Calculated properties

We ran r²SCAN+rVV10 on C5Ta2Ti3 (space group Immm, no. 71) and found that its heat of formation is -1.00 eV/atom. We ran PET-OMat-S+D3(BJ) (machine-learned potential) on a sheet of InGa5TeSe5 (space group Cm) (1 layer) and found that its heat of formation is -0.43 eV/atom. We ran PET-OMat-S (machine-learned potential) on Pb5SnS6 (space group P2/m) and found that its heat of formation is -0.53 eV/atom. When PbSe (space group P63/mmc) is calculated with BLYP (remark: doubtful: it includes the strain energy of another functional's geometry), the heat of formation is -0.55 eV/atom. Experiment gives PbSe (Fm-3m) a formation enthalpy of -99.5 kJ/mol (298.15 K, recalculated from 473-573 K data, electrochemical cell). We ran DFT-HSE06 on O4PtRu (space group P2_1/c, no. 14) (remark: doubtful: it includes the strain energy of another functional's geometry) and found that its heat of formation is -0.74 eV/atom. We ran MS-PBEl on GeHf (space group Cmcm, no. 63) (remark: doubtful: it includes the strain energy of another functional's geometry) and found that its heat of formation is -0.69 eV/atom. When Au3BrCl2Te6 (space group P1, no. 1) is calculated with BEEF-vdW, the heat of formation is -0.28 eV/atom. We ran DFT-HSE06 on GeSe2Sn2Te2 (space group C2/m, no. 12) and found that its heat of formation is -0.17 eV/atom. We ran SevenNet-0 (machine-learned potential) on Co2Ni2Cu3 (space group R-3m) and found that its heat of formation is 0.07 eV/atom. When a two-dimensional structure of Mo3S2Se3Te (space group Cm, no. 8) (1 monolayer) is calculated with PET-OMAD-S+D3(BJ) (machine-learned potential), the heat of formation is -0.57 eV/atom. We ran DFT-r2SCAN on AuC2SbTi4 (space group P-6m2, no. 187) and found that its heat of formation is -0.78 eV/atom. When B2BaBi2O7 (space group R32, no. 155) is calculated with AM05 (remark: doubtful: it includes the strain energy of another functional's geometry), the heat of formation is -1.99 eV/atom. When As2PdPtY2 (space group Pmc2_1, no. 26) is calculated with DFT-r2SCAN, the heat of formation is -1.34 eV/atom. We ran DFT-r2SCAN on Ba3OsRu2Rh3P6 (space group F222) and found that its heat of formation is -1.09 eV/atom. We ran DFT-PBEsol on VMo (space group P4/nmm) and found that its heat of formation is -0.11 eV/atom. We ran BEEF-vdW on CaN8Na3Ta4 (space group R-3m, no. 166) (remark: doubtful: it includes the strain energy of another functional's geometry) and found that its heat of formation is -0.97 eV/atom. When Ir2Si (space group Fm-3m, no. 225) is calculated with WC (remark: doubtful: it includes the strain energy of another functional's geometry), the heat of formation is -0.46 eV/atom. We ran SOGGA on SeTa2Te2 (space group Pm, no. 6) (remark: doubtful: it includes the strain energy of another functional's geometry) and found that its heat of formation is -0.43 eV/atom. When BeCd3HgSTe4 (space group Pm, no. 6) is calculated with r²SCAN+SOC (remark: doubtful: it includes the strain energy of another functional's geometry), the heat of formation is -0.45 eV/atom. When Co5Te6 (space group R-3, no. 148) is calculated with DFT-HSE06 (remark: doubtful: it includes the strain energy of another functional's geometry), the heat of formation is -0.02 eV/atom. When Ag4BrCl2I (space group I-4, no. 82) is calculated with PET-OMAD-S (machine-learned potential), the heat of formation is -0.36 eV/atom. When AlCuGa (space group P4/nmm, no. 129) is calculated with r²SCAN+D3(BJ), the heat of formation is -0.15 eV/atom. When Mo2Nb3Ta3 (space group R-3m, no. 166) is calculated with DFT-HSE06, the heat of formation is -0.04 eV/atom. When ReSe7TeW3 (space group Pm, no. 6) is calculated with optB86b-vdW (remark: doubtful: it includes the strain energy of another functional's geometry), the heat of formation is -0.36 eV/atom. We ran DFT-PBEsol on a two-dimensional structure of STa2 (remark: doubtful: it includes the strain energy of another functional's geometry) and found that its heat of formation is -0.63 eV/atom. When UPtAl (space group P-62m) is calculated with MACE-MPA-0 (machine-learned potential), the heat of formation is -0.68 eV/atom. When Au2CuTa (space group P4/mmm, no. 123) is calculated with PET-OMat-S (machine-learned potential), the heat of formation is -0.07 eV/atom. We ran DFT-r2SCAN on CsCl-type CsH (space group Pm-3m) and found that its heat of formation is -0.25 eV/atom. Measurements on CsH (Fm-3m) find a formation enthalpy of -12 kcal/mol (298 K). When RuOsTe4 (space group P2/m) is calculated with DFT-r2SCAN, the heat of formation is -0.27 eV/atom. We ran DFT-PBEsol on Co3Cu2ReSi3 (space group Amm2, no. 38) (remark: doubtful: the cell isn't fully relaxed) and found that its heat of formation is -0.34 eV/atom. We ran DFT (LDA) on Bi3PS3 (space group P2_1/m, no. 11) (remark: doubtful: it includes the strain energy of another functional's geometry) and found that its heat of formation is -0.30 eV/atom. When Co4Fe4Mn2PdPt (space group C2/m, no. 12) is calculated with DFT-r2SCAN, the heat of formation is -0.25 eV/atom.